First-principles data

the reaction Mo(C6H6)2* → Mo(cyclo[CCHCHCHCHCH])(C6H6)* + H* on Mo(110) precovered with 1.1 C6H6 per nm² (1.75 nm² cell) was studied in RPBE//rev-vdW-DF2 (remark: any barrier to entering the layer is left out), where its transition-state energy relative to the gas-phase reactant equals 1.05 eV. Within rev-vdW-DF2, the reaction Si3H8* → SiH3SiHSiH3* + H* on Ru/Si-terminated CsCl-type RuSi(110) precovered with 1.2 dmbd per nm² (1.7 nm² cell, dmbd: 2,3-dimethylbutadiene) (remark: this method missed its lab check on clean surfaces' barriers; the surface itself rearranges) is found to have a transition-state energy relative to the gas-phase reactant of -2.92 eV. Within RPBE//rev-vdW-DF2, the reaction Ni(iPr-amd)2* → Ni(CH3CH(CH3)NC(CH3)NC(CH3)CH3)(iPr-amd)* + H* on Al/Ni-terminated NiAl(110) precovered with 12.2 Al per nm² (1.64 nm² cell, iPr-amd: N,N'-diisopropylacetamidinate) (remark: the surface itself rearranges) is found to have a transition-state energy relative to the gas-phase reactant of 0.23 eV. Within RPBE//rev-vdW-DF2, the reaction Rh(acac)3* → Rh(CH3C(O)CHC(CH2)O)(acac)2* + H* on Rh(111) precovered with 2.5 CH3 per nm² (1.57 nm² cell, acac: acetylacetonate) (remark: the search may have missed a lower arrangement of the layer; any barrier to entering the layer is left out) is found to have a transition-state energy relative to the gas-phase reactant of 1.86 eV. Within r2SCAN+rVV10//rev-vdW-DF2, the elementary step (CH3)2NNH2* → CH3N(CH2)NH2* + H* on EtCp-covered Ru(0001) (1.9 EtCp nm⁻²) (1.59 nm² cell) (remark: the same calculation in rev-vdW-DF2 missed its lab check on clean surfaces' barriers; any barrier to entering the layer is left out) is found to have a transition-state energy relative to the gas-phase reactant of -0.59 eV. the reaction BH2OC(CH3)(CHC(CH3)(O))* → acac* + BH2* on Ir(211) (acac: acetylacetonate) was studied in RPBE//rev-vdW-DF2 (remark: the barrier may be far too high, as the path may not begin at the reactant's lowest pose; the saddle is mainly another motion than the bond's breaking; further bonds break past the saddle), where its transition-state energy relative to the gas-phase reactant equals -0.17 eV. the reaction Cu(hfac)(vtms)* → Cu(hfac)* + vtms* on Al-terminated θ-CuAl2(001) precovered with 5.5 CH3 per nm² (1.83 nm² cell, hfac: hexafluoroacetylacetonate, vtms: vinyltrimethylsilane, SiC5H12) was studied in r2SCAN+rVV10//rev-vdW-DF2 (remark: the same calculation in rev-vdW-DF2 missed its lab check on clean surfaces' barriers; the saddle has no imaginary mode on a rigid slab; the surface itself rearranges; the layer rearranges into a higher form than its reference, and a lower one may exist; further bonds break past the saddle), where its transition-state energy relative to the gas-phase reactant equals -1.12 eV.